Crystal	Functional	Valence offset (film less substrate) [eV]	Conduction offset (film less substrate) [eV]
cubic BaSnO3(110) on a tetragonal CuGaTe2(110) substrate	r2SCAN+rVV10 with HSE06 band edges	-2.78	-1.39
cubic Na2S(111) on a tetragonal MgF2(101) substrate, lattice match 3	r2SCAN+rVV10 with HSE06 band edges	5.32	-0.721